{"formula": "MnSe2", "sg": "R-3m", "xc": "LDA", "D(E) averaged from about 0.2 eV below to about 0.2 eV above E_F [states/eV per atom]": 0.626, "electron spin polarization in an energy window around E_F [%]": -27.37, "maximum local spin moment [μB]": 2.777, "lab value": "MnSe2 (cubic, Pa-3): ordered moment 5 μB (for Mn, 4.2 K)"}
{"formula": "NbSn", "sg": "I4/mmm, #139", "case": "-0.8% uniaxial strain along [001]", "xc": "OFR2", "D(E) averaged from about 0.2 eV below to about 0.2 eV above E_F [states/eV per atom]": 0.697, "⟨v_F⟩ [10⁵ m/s]": 3.399}
{"formula": "Mo₃Rh", "sg": "Pm3̄n, #223", "case": "-0.75% biaxial strain in the (110) plane", "xc": "r2SCAN", "D(E) averaged from about 0.2 eV below to about 0.2 eV above E_F [states/eV per atom]": 1.214, "strain-induced change in total energy [meV/atom]": 2.380, "direction-averaged in-plane stress σ_ip (positive for tension) [GPa]": -3.127}
{"formula": "ZrTaCrC", "sg": "P6̄m2, #187", "xc": "BEEF-vdW", "D(E) averaged from about 0.2 eV below to about 0.2 eV above E_F [states/eV per atom]": 1.071, "electron spin polarization in an energy window around E_F [%]": -0.91, "maximum local spin moment [μB]": 0.828}